Computed values

Gd2CCl (R-3m) by HSE06 hybrid DFT → net spin moment 3.63 μ_B/atom
CaPdAlSi2 (I-4m2) by r2SCAN meta-GGA → density of electronic states g(E) within roughly 0.2 eV on either side of the Fermi level 0.208 states/eV per atom
Ca2La4As3N2 (I4/mmm), neutral La vacancy, cell size N_atoms = 33 by DFT-LDA → density of electronic states g(E) within roughly 0.4 eV on either side of the Fermi level 0.157 states/eV per atom
Mg2CuInSe4 (Cm), Sn substituting for In, 1 in 6 by HSE06 hybrid DFT (remark: doubtful: it includes the strain energy of another functional's geometry) → energy of substitution 1.44 eV
Fe2Co2Pd, (101)-oriented film, ~11 Å thick, indexed on the ordered crystal's axes, outermost Co replaced by Mn by N12 → WF 3.67 eV
Cs2TaBr2I4 (C2/m), substitutional K on the Cs site, sublattice concentration 1/8 by r2SCAN meta-GGA → density of electronic states g(E) within roughly 0.4 eV on either side of the Fermi level 0.704 states/eV per atom
Rb3OI (11-20) (P63/mmc), 11.6 Å thick film by GGA-PBEsol → calculated E_g^dir 0.614 eV
TaIrSi (Pnma), Pb substituting for Ir, 1 in 8 by MACE-MPA-0 (machine-learned potential) → energy of substitution 5.39 eV
RuNi4Ga5 (110) (P4/mmm), 4.2 Å thick film by GGA-PBEsol → surface energy 1.50 J/m^2
BaCo3NiO8 (R-3m), substitutional Rh on the Ni site, sublattice concentration 1/4 by r2SCAN meta-GGA → cell length a 5.633 Å, unit-cell parameter c 18.68 Å, mean distance between the dopant and its 6 nearest neighbours 1.973 Å, change in average atomic volume 1.515 %
Mg2Sc2Ag3 (R-3m), (0001) surface, 14.2 Å film by r2SCAN+SOC → density of electronic states g(E) within roughly 0.2 eV on either side of the Fermi level 0.668 states/eV per atom
K3GeSe3 (C2/m), neutral F interstitial, cell size N_atoms = 28 by GGA-PBEsol → net spin magnetic moment per cell 1 Bohr magnetons, largest local spin magnetic moment μ_spin 0.217 Bohr magnetons
Sc6SiSe5 (C2/m) by SevenNet-l3i5 (machine-learned potential) → E_f -1.55 eV/atom
Ba2ZnAl (R3m) by GGA-PBEsol → lowest zone-centre optic mode frequency (negative when imaginary) 41.89 1/cm
U3Si (I4/mcm), (101) surface, 9.7 Å film by r2SCAN meta-GGA → WF 3.52 eV
Sr6ZrO8 (Fm-3m), substitutional P on the O site (6-fold site), P doping level: 6.25% by HSE06 hybrid DFT → calculated largest energy gap near the Fermi level 2.474 eV, net spin magnetic moment per cell 1 Bohr magnetons, largest local spin magnetic moment μ_spin 0.333 Bohr magnetons
SrPb4Se5 (Immm) by GLLB-SC (remark: doubtful) → electron effective mass m* 0.41 m_0
AlB2As3 (P3m1), neutral As-on-Al antisite, 54-atom cell, from the pure elements by SevenNet-0 (machine-learned potential) → formation energy E_f 0.65 eV
WNi2 (Immm) by GGA-PBEsol → E_f -0.11 eV/atom
LaY5P2As4 (C2/m) by GGA-PBEsol → volume 23.9 Å3/atom
Co2NiCu3 (P3m1), (11-20) surface, 4.9 Å film by SevenNet-0 (machine-learned potential) → surface energy 1.86 J/m^2
Ca2LaInSe3S (Pm) by r2SCAN meta-GGA → bulk modulus 47 GPa
Ga2AlN2P (P63mc) by HISS → density of electronic states g(E) within roughly 0.4 eV on either side of the Fermi level 0.015 states/eV per atom
CdGa2O4 (P-42m), substitutional Si on the Ga site, sublattice concentration 1/8 by HSE06 hybrid DFT (remark: doubtful: it includes the strain energy of another functional's geometry) → energy of substitution -1.79 eV